Computed values

C on Ga's site with added H near the interface of Al2O3 on GaN(0001), 1.3 Å into the GaN from interface 1, the Ga face, (0001), of GaN against Al2O3 | r2SCAN (remark: one site in one model; one charge is only metastable; the same calculation in HSE06 missed its lab check) | ε(0/-1) − E_VBM, GaN 3.16 eV
a Ga vacancy near the interface of SiO2 on GaN(1-100), 1.5 Å into the GaN from interface 2, at a site bonded to 4 N | r2SCAN (remark: one site in one model; the same calculation in HSE06 missed its lab check) | ε(0/-1) − E_VBM, GaN 0.84 eV | ε(-1/-2) − E_VBM, GaN 1.29 eV